First-principles data

| compound | space group | case | method | remark | surface energy [J/m²] |
|---|---|---|---|---|---|
| (100) Co₃Fe surface | No. 139 | t_film = 5.2 Å | MEAM (force field) | - | 2.31 |
| (112̄0) Zn₂Ca₂SiGe surface | No. 187 | t_film = 8.4 Å | PBEsol | - | 1.19 |
| rutile MoO2 | P42/mnm | (110) surface, 3.5 Å film | HISS | doubtful: it includes the strain energy of another functional's geometry | 1.53 |
| BaZnSe2 | Pnma | (001) surface, 22.8 Å film | PBEsol | - | 0.53 |
| CoAuIn3 | P3m1 | (11-20) surface, 9.0 Å film | BEEF-vdW | doubtful: it includes the strain energy of another functional's geometry | 0.66 |
| Ga5PAs3Sb | Cm | (010) surface, 4.0 Å film | PBEsol | - | 0.54 |
| (001) Zr₂MgN₃ surface | No. 62 | t_film = 4.8 Å | PET-MAD-S 1.6 (machine-learned potential) | - | 2.92 |
| (112̄0) CoFe₅Mn₂ surface | No. 160 | t_film = 4.8 Å | PET-OMat-S (machine-learned potential) | - | 2.63 |
| (010) AlGa₂PAs₂ surface | No. 44 | t_film = 17.8 Å | r²SCAN | - | 0.71 |
| (101̄1) LaC₈ surface | No. 191 | t_film = 9.5 Å | PET-OMAD-S (machine-learned potential) | - | 1.45 |
| (110) Ru₂NbTi surface | No. 123 | t_film = 6.5 Å | r²SCAN | - | 2.46 |
| (110) NiPt₃Fe₂ surface | No. 123 | t_film = 3.8 Å | PBEsol | - | 2.47 |